DFT results

- 4H-SiC, complex formed by antisite carbon on the silicon sublattice and a substitutional magnesium impurity at the silicon site, 4H polytype, charge -2, on the Si site with 4 C at 1.88 to 1.89 Å, atom: Mg with 4 C at 2.08 to 2.12 Å, part of the defect: PBEsol ΔSCF on r2SCAN geometries (remark: such values missed their lab check, which had only other elements; the frozen core may make Mg's shifts 10 to 20% too large) Mg 2p XPS chemical shift vs. Mg on the Si site (q = -2) 0.03 eV
- rutile SnO2, complex formed by a substitutional nitrogen impurity at the oxygen site and a substitutional zinc impurity at the tin site, charge +3, C1 symmetry, local vibrational mode: the 2nd highest of 3, an asymmetric O-N-O stretch: r2SCAN meta-GGA (remark: its lab check passed, but had no case like this) ν_harm(¹⁵N) − ν_harm(¹⁴N) for isotopic substitution of the defect N -25.5 cm-1, ¹⁶O → ¹⁸O isotope shift of the harmonic frequency for an O atom 1.27 Å from the defect N atom -15.1 cm-1
- CH3O adsorbed on CO-precovered Mo(110) with 12.5 CO per nm², supercell area of 1.12 nm²: rev-vdW-DF2 (remark: this method missed its lab check on clean surfaces) formation energy (gas-phase references: CH4, H2O, H2) 0.17 eV, adsorption energy penalty vs. the clean surface (positive = weaker binding) 0.71 eV
- transfer of one hydrogen atom from HCHO* to the surface, leaving HCO*, on Ir(111) initially covered with 1.9 Cp rings/nm², supercell area of 1.61 nm²: rev-vdW-DF2 (remark: this method missed its lab check on clean surfaces' barriers; the layer has a lower arrangement that the search missed; any barrier to entering the layer is left out; the saddle is mainly another motion than the bond's breaking) transition-state energy relative to the gas-phase reactant -0.88 eV
- abstraction reaction Cu(dmap)2 + OH -> Cu(CH3N(CH3)CHCH(CH3)O)(dmap) + H2O (gas phase), dmap: 1-dimethylamino-2-propoxide: PW6B95-D3(BJ)//ωB97X-D3(BJ) (remark: the same calculation in ωB97M-V missed its lab check on activation energies; spin-contaminated) activation enthalpy ΔH‡ at 298 K for the singlet pathway from isolated reactants -25.9 kJ/mol
- the reaction CHCN* → CH* + CN* on Al-terminated NiAl(100): RPBE//rev-vdW-DF2 (remark: not checked against measurements) reaction energy with each species adsorbed separately 0.26 eV
- monoclinic HfO2 (P21/c, no. 14), complex formed by a substitutional nitrogen impurity at the oxygen site and a substitutional tin impurity at the hafnium site, charge +2, spin 1/2, on the O site with 3 Hf at a mean 2.08 Å, about C1 symmetry, nucleus: Hf with 7 O at 2.03 to 2.25 Å, 3.08 Å from the atom with the most spin: HSE06 hybrid DFT (remark: the isotropic part lacks core polarization) ¹⁷⁷Hf principal hyperfine coupling constant (smallest in magnitude) 22.9 MHz, principal component of A(¹⁷⁷Hf) with the second-largest magnitude 23.2 MHz, largest-magnitude principal value of the ¹⁷⁷Hf hyperfine tensor 31.0 MHz
- bare α-Al2O3(0001), reaction AlCl3(NMe3)* + NMe3(g) → AlCl3(NMe3)2* at a top Al atom (originally bonded to 3 O), 1.37 nm² cell: rev-vdW-DF2//r2SCAN+rVV10 (remark: not checked against measurements; a state may be metastable) energy of reaction for ligand uptake -0.21 eV
- Si0.5Ge0.5(100)-(2×1), with one H on each dimer atom, etch step (*Ge)(*Si)(*SiH)GeH + HF(g) → (*Ge)(*Si)GeHF + *SiH2 (HF breaking the Ge-Si dimer bond), at the Ge that starts bonded to H at 1.54, Si at 2.40, Si at 2.46 and Ge at 2.44 Å, whose 2.46 Å bond breaks, 1.22 nm² cell: r2SCAN+rVV10 (remark: this method missed its lab check on barriers; one random arrangement of the alloy) E_act (adsorbed reactants → TS) 1.57 eV, transition-state energy relative to the separated reactants 1.33 eV, ΔE‡_rev 1.81 eV, effective barrier (largest energy rise from an earlier to a later state along the pathway) 1.57 eV
- CuI adsorbed on Al-terminated θ-CuAl2(001) precovered with 15.7 Al per nm², supercell area of 1.46 nm²: RPBE//rev-vdW-DF2 (remark: the same calculation in rev-vdW-DF2 missed its lab check on clean surfaces; the surface itself rearranges; it may split as it lands) surface binding energy of the adsorbate, Eb (negative if bound) -2.69 eV, adsorption energy penalty vs. the clean surface (positive = weaker binding) -0.13 eV
- wurtzite-structure AlN containing 12.5 at.% zinc and 4.17 at.% tungsten relative to total cations, stress-free, one Al40Zn6W2N48 SQS, homogeneous ferroelectric reversal along the path through the layered-hexagonal nonpolar reference: GGA-PBEsol (remark: not checked against measurements) transition-state energy for polarization switching, relative to the initial polar state 158.8 meV per formula unit, ΔE(reversed − initial), same dopant site occupancy 3.4 meV per formula unit, half the switched polarization along c 130.3 μC/cm2
- cubic diamond (C), complex formed by substitutional magnesium and substitutional silicon, charge 0, atom: Mg with 9 C at 1.82 to 2.11 Å and 1 Si at 2.20 Å, part of the defect: HSE06 ΔSCF on r2SCAN geometries (remark: such values missed their lab check, which had only other elements; one k-point can split like atoms by about 0.3 eV; the frozen core may make Mg's shifts 10 to 20% too large) Mg 2p XPS chemical shift vs. Mg on the C site (q = -2) 4.91 eV